Task: estimate the DD-RSH-CAM with spin-orbit coupling result for Cu3AlGeS5 [P1].
Answer: calculated band gap 2.17 eV